[r2SCAN] BaCaCdSb2 (Cmc21): direction-averaged hole mass mh (harmonic mean) = 0.246 mₑ
[optB88-vdW] MgCaSe2 (No. 160) (remark: doubtful): direction-averaged hole mass mh (harmonic mean) = 1.298 mₑ